DFT results

PET-OMat-S (machine-learned potential) run on SnSiS4 in #82 finished: c44 = 16.75 GPa
SevenNet-l3i5 (machine-learned potential) run on Al2GaInO6 in #146 finished: c44 = 77.10 GPa, Hill-averaged Poisson ratio = 0.296, polycrystalline longitudinal elastic wave velocity vl = 7.575 km/s, vt (polycrystal) = 4.078 km/s, elastic-constant Debye temperature TD = 627.0 K
EAM (force field) run on Ni3PtCo3Fe in #99 finished: c44 = 107.6 GPa
PET-OMAD-S (machine-learned potential) run on KLiO in I4/mmm finished: c44 = 4.95 GPa, Hill-averaged Poisson ratio = 0.368, polycrystalline longitudinal elastic wave velocity vl = 4.806 km/s, vt (polycrystal) = 2.200 km/s, elastic-constant Debye temperature TD = 274.2 K
MACE-MPA-0 (machine-learned potential) run on Mg2STe in #160 finished: c44 = 13.09 GPa, Hill-averaged Poisson ratio = 0.348, polycrystalline longitudinal elastic wave velocity vl = 4.725 km/s, vt (polycrystal) = 2.279 km/s, elastic-constant Debye temperature TD = 249.1 K
PET-MAD-S 1.6 (machine-learned potential) run on CdHgZnSe3 in P3m1 finished: c44 = 15.83 GPa, Hill-averaged Poisson ratio = 0.344, polycrystalline longitudinal elastic wave velocity vl = 3.436 km/s, vt (polycrystal) = 1.675 km/s, elastic-constant Debye temperature TD = 186.8 K
SevenNet-l3i5 (machine-learned potential) run on SnPbMg2Li4 in #166 finished: c44 = 9.69 GPa
MACE-MPA-0 (machine-learned potential) run on Cu3Co3FeCr in #115 finished: c44 = 107.2 GPa
SevenNet-0 (machine-learned potential) run on Nb2CaPbO6 in #123 finished: c44 = 29.79 GPa
DFT-PBE run on AgSrN in P42/mmc finished: c44 = 25.23 GPa, Hill-averaged Poisson ratio = 0.285, polycrystalline longitudinal elastic wave velocity vl = 4.448 km/s, vt (polycrystal) = 2.438 km/s, elastic-constant Debye temperature TD = 297.1 K
SevenNet-0 (machine-learned potential) run on TaAs (tantalum arsenide) in #109 finished: c44 = 41.05 GPa
MACE-MPA-0 (machine-learned potential) run on MoTa2N3 in #143 finished: c44 = 77.95 GPa, Hill-averaged Poisson ratio = 0.373, polycrystalline longitudinal elastic wave velocity vl = 5.212 km/s, vt (polycrystal) = 2.348 km/s, elastic-constant Debye temperature TD = 353.1 K